PET-MAD-S 1.6 (machine-learned potential) gives TiTaC2 [P4/mmm] (on the lattice of ZrTaC2) a lowest optical-branch frequency at the BZ center (negative for an imaginary mode) of 149.7 cm⁻¹. r2SCAN meta-GGA gives TaMoSeSTe2 [P3m1] an electronic DOS in a window of about ±0.2 eV centered on the Fermi energy of 0.516 states/eV per atom. PET-OMat-S (machine-learned potential) predicts that WMoCu5Ir [Amm2] has an average volume per atom of 13.3 A^3/atom. PET-OMAD-S (machine-learned potential) predicts that ScBiO2Te [I4mm] (biaxially strained by -3% in the (110) plane) has an average volume per atom of 16.9 A^3/atom.